First-principles data

ilmenite-type KSbO3 by LDA => electron effective mass 0.44 m_e